Calculated properties

crystal, space group, functional, formation energy [eV per atom]
TlClBr2, P1, HSE06+D3(BJ), -0.78